Computed values

compound, symmetry, case, functional, remark, result
rutile TiO2, P42/mnm, "Al on Ti's site next to interstitial H, charge +1, spin 1/2, about C1 symmetry, nucleus: O with 2 Ti at 1.85 to 2.06 Å and 1 Al at 1.95 Å, 2.68 Å from the atom with the most spin", hybrid DFT (HSE06), -, isotropic ¹⁷O hyperfine coupling a -6.97 MHz; axial ¹⁷O hyperfine coupling b (A∥ = a + 2b) -4.26 MHz; net spin on the atom (in its Voronoi cell) 0.023 electrons; net s spin on the atom (in its PAW sphere) 0.001 electrons; net p spin on the atom (in its PAW sphere) 0.021 electrons
α-cristobalite SiO2(101) with a surface NH2 density of 4.9 nm⁻², -, "etch step (*O)3SiF + HF(g) + HF(g) → (*O)2SiF2 + *OH + HF(g) (HF breaking the Si-O back bond, with a second HF as the proton's relay), 1.63 nm² surface cell", HSE06-D3(BJ)//r2SCAN+rVV10 with a ωB97M-V cluster correction, "not checked against measurements; a better way to the gas may need less; the surface is metastable, as it has a lower form", desorption energy of the gaseous product 0.54 eV
zinc oxide (ZnO), -, "substitutional N on the O site next to substitutional Cu on the Zn site (NO–CuZn), charge -1, spin 1/2, about C3v symmetry, nucleus: Zn with 1 N at 1.92 Å and 3 O at 2.01 to 2.03 Å, 3.09 Å from the atom with the most spin, mean of 3 alike", r2SCAN on HSE06 geometries, -, quadrupole coupling eQVzz/h of ⁶⁷Zn -22.2 MHz; net spin on the atom (in its Voronoi cell) 0.010 electrons
amorphous 2:3:1 indium-gallium-zinc oxide, -, O vacancy (charge +2), DFT (r2SCAN), not checked against measurements; a learned potential made the glass; with the core hole its sign may differ; some sites include a lasting rearrangement of the glass, "scatter (1σ) of the initial-state O 1s binding-energy shift (among 36 sites, each averaged over the O within 4 Å of the defect, relative to the same atoms without it) 0.15 eV"
α-Al2O3, R-3c, "Os on Al's site, charge +3, spin 1, about C1 symmetry, nucleus: Os with 6 O at 1.83 to 1.96 Å, part of the defect and with the most spin", PBEsol on HSE06 geometries, "transition-metal guests' couplings missed their lab check; much of the isotropic part may be the PAW potential's error; the PAW potential made test molecules' isotropic parts too large; the orbital term is left out, and may be large; the isotropic part lacks core polarization", isotropic ¹⁸⁹Os hyperfine coupling a -212 MHz
amorphous HfO2 with 6.7 F per nm², -, "ligand transfer F* + GeCl4 → Cl* + GeFCl3, which hands Cl to a top Hf atom (originally bonded to 5 F and 1 O), 1.19 nm² cell", rev-vdW-DF2//r2SCAN+rVV10, "r2SCAN+rVV10 missed its lab check on barriers; one patch of a glass that a learned potential made; the barrier may be largely the molecule's release from another site; the surface is metastable, as it has a lower form", "activation barrier (from the adsorbed state) 0.84 eV; transition-state energy (relative to the separated reactants) 0.29 eV; reverse barrier (from the adsorbed products) 0.34 eV; overall barrier (largest rise from any state to a later one, desorption included) 0.93 eV"
bare (010) facet of the β polymorph of Ga2O3, -, "ordered monolayer of the thiol C12H26S (R-SH → RS* + H*, R = dodecyl, H* on a surface anion), grafting density 1.46 molecules/nm², 1 per simulation cell", r2SCAN+rVV10 on rev-vdW-DF2 geometries, "not checked against measurements; the uncoated surface has a lower, rebuilt form", "reaction energy per molecule (from the uncoated surface and the gas, negative if favourable) -4.01 eV"
monoclinic ZrO2, -, "substitutional Ba on the Zr site (BaZr), charge -1, spin 1/2, about C1 symmetry, nucleus: Zr with 7 O at 2.02 to 2.35 Å, 2.14 Å from the atom with the most spin", r2SCAN on HSE06 geometries, this charge is never the stable one; the isotropic part lacks core polarization; in a test radical the isotropic part was over 25% off the all-electron value, axial ⁹¹Zr hyperfine coupling b (A∥ = a + 2b) -2.25 MHz
HF attack on a Ti(OH)F2-OTi(OH)3 cluster representing TiO2 with Ti–O bond rupture in aqueous medium, -, "3 additional explicit waters, etchant concentration 1 mol/L, via initial coordination of the entering group to the metal", PBE0-D3(BJ)/SMD//B3LYP-D4, "this method missed its lab check; includes the metal's uptake of water; the metal may hold too few waters; forms with a further bridge, which can be much lower, were left out", "Gibbs energy of the reactant complex relative to the separated reactants (25 °C) -7.6 kJ/mol; Gibbs energy of the first transition state relative to the separated reactants (Ti-F forms and H transfer, 25 °C) 23.9 kJ/mol; Gibbs energy of the intermediate relative to the separated reactants (with the bond whole and a new group other than water on the metal, 25 °C) -38.7 kJ/mol; Gibbs energy of the product complex relative to the separated reactants (25 °C) -14.1 kJ/mol"
4H-SiC, P63mc, "Al on Si's site next to Ti on Si's site, 4H polytype, charge -1, on the Si site with 4 C at 1.89 to 1.90 Å and the Si site with 4 C at 1.88 to 1.89 Å, atom: Al with 4 C at 1.97 to 1.98 Å, part of the defect", r2SCAN ΔSCF, "such values missed their lab check, which had only other elements", core-level Al 2p binding-energy shift (relative to Al on Si's site at charge -1) 0.08 eV; initial-state part of the Al 2p shift (relative to Al on Si's site at charge -1) 0.12 eV; final-state (screening) part of the Al 2p shift (relative to Al on Si's site at charge -1) -0.04 eV
bixbyite In2O3, "Ia-3, No. 206", "interstitial N (N_i), spin magnetic moments of 2 and 1 μB in charge states +1 and 0, respectively", HSE06 + one-dimensional multiphonon theory, "the host also self-traps holes; such values missed their lab check badly, and real capture can be far faster", direct multiphonon capture cross-section at 300 K (hole capture at charge 0) 2.1e-19 cm²; direct multiphonon capture cross-section at 150 K (hole capture at charge 0) 5.3e-20 cm²; direct multiphonon capture cross-section at 450 K (hole capture at charge 0) 8.2e-19 cm²; direct multiphonon capture coefficient at 300 K (hole capture at charge 0) 1.1e-12 cm³/s; activation energy of the capture cross-section near 300 K (hole capture at charge 0) 0.08 eV
interstitial C atom close to the interface between SiO2 and 4H-SiC(11-20), -, "2.5 Å into the amorphous SiO2 from interface 2, bonded to 2 O + 1 Si at charge +2, bonded to 2 O + 1 Si at charge -2, Fermi level at the VBM of 4H-SiC, against graphite", HISS, one site in one model; includes a wider rearrangement of the stack; the defect moves or rebonds away from this site; not checked against measurements, formation energy (charge +1) 1.94 eV
gas-phase ligand exchange Ta((CH3)3CN)(N(CH3)2)3 + SiH2I2 → Ta((CH3)3CN)(N(CH3)2)2I + SiH2IN(CH3)2, -, -, transition-state theory with Eckart tunneling on r2SCAN-D4//ωB97X-D3(BJ), "not checked against measurements; a far lower saddle may exist; overstated, as the saddle lies below the reactants", "log10 of the rate constant in cm³ molecule⁻¹ s⁻¹ (100 °C, high-pressure limit) -16.1; log10 of the rate constant in cm³ molecule⁻¹ s⁻¹ (200 °C, high-pressure limit) -16.3; log10 of the rate constant in cm³ molecule⁻¹ s⁻¹ (300 °C, high-pressure limit) -16.4; log10 of the rate constant in cm³ molecule⁻¹ s⁻¹ (400 °C, high-pressure limit) -16.5"
gallium nitride (GaN), -, "interstitial F next to substitutional Ca on the Ga site (F_i–Ca_Ga), charge -2, Cs symmetry, local vibrational mode: the 6th highest of 8 found about its light atoms, in a phonon gap", DFT (r2SCAN), further local modes may be missing, angle of the motion from the c axis (for the defect's F) 56 degrees
clean Ru(0001), -, "band of the antisymmetric deformation of CH3 bonded to three Ru (2 modes per cell) at the reacting site after the step GaMe3 → GaMe2* + Me*, cell area 1.0 nm²", r2SCAN+rVV10, such values missed their lab check in r2SCAN+rVV10; the product may have lower forms, harmonic wavenumber of the band's lowest mode 1310 cm-1; harmonic wavenumber of the band's highest mode 1323 cm-1
B impurity in a Σ5(001) twist boundary of FCC Ir, -, "interstitial solute, N/A = 2.71 nm⁻²", r2SCAN + Landauer transport, this method missed its lab check on pure metals' clean boundaries; may not be converged, specific resistance added to the clean boundary's 0.034 fΩ m²; specific resistance 0.638 fΩ m²; mean electron reflection probability 56.4 %; Landauer conductance per area 0.8837 ×10¹⁵ S/m²